Li4BaAs2 (space group R-3m) by DFT (PBEsol) -> volume 20.1 Å³/atom